formula; space group; system; theory; ΔEf [eV/atom]; observed
LiPdBeAl; F-43m; -; DFT (PBE); -0.44; -
sodium tellurite (Na₂TeO₃); P2₁/c, No. 14; -; r2SCAN+rVV10; -1.64; formation enthalpy = -1003 kJ/mol
K4B3N3; P321; -; r2SCAN meta-GGA; -0.78; -
BeNa₄As₂; R3̄m, No. 166; -; r2SCAN meta-GGA; -0.53; -
KSc2AsTe2; P-3m1; -; r2SCAN meta-GGA; -1.48; -
PbCuScS3; P21/m; -; r2SCAN meta-GGA; -1.21; -
lithium hexafluorosilicate (Li₂SiF₆); P3̄1m, No. 162; -; r2SCAN meta-GGA; -3.35; Li2SiF6 (P321): formation enthalpy = -2880 kJ/mol, or -3.317 eV/atom (298.15 K)
Pb₃SrO₆; R3, No. 146; -; r2SCAN meta-GGA; -1.49; -
Ga4GeS4; I-4; -; r2SCAN meta-GGA; -0.66; -
RbGeIO6; P312; -; r2SCAN meta-GGA; -1.15; -
MgBe2N2; P-3m1; -; r2SCAN meta-GGA; -1.20; -
Tl₆Zn₄PtS₄; P3m1, No. 156; -; r2SCAN meta-GGA; -0.44; -
AuTi₂N; P6₃/mmc, No. 194; -; r2SCAN meta-GGA; -1.21; -
ZnTl₂Se₂S₂; C2, No. 5; -; vdW-DF-cx; -0.28; -
CoYB₄; Pbam, No. 55; -; r2SCAN meta-GGA; -0.60; -
Cu₂KSe₂; C2/m, No. 12; -; r2SCAN+rVV10; -0.57; -
PtCa₂Te₂Cl₄; P3̄m1, No. 164; -; vdW-DF3-opt2; -1.84; -
ordered NbSe₁.₅S₁.₅; Pm, No. 6; -; DFT (PBE); -0.73; -
tin(II) iodide (SnI₂); Cmcm, No. 63; -; optB86b-vdW; -0.48; SnI2 (monoclinic, C2/m): formation enthalpy = -144 kJ/mol
IrI₃F₂; P2/m, No. 10; non-spin-polarized; rev-vdW-DF2; -0.66; -
TaKH₃; Pm3̄m, No. 221; -; r2SCAN meta-GGA; 0.13; -
calcium zirconium borate (CaZr(BO₃)₂); R3̄, No. 148; -; r2SCAN meta-GGA; -3.17; -
Zn₂BaS₃; Pmn2₁, No. 31; -; r2SCAN meta-GGA; -1.33; -
bismuth oxybromide (BiOBr); Pnma, No. 62; -; HSE06+D3; -1.09; BiOBr (P4/nmm): formation enthalpy = -297 kJ/mol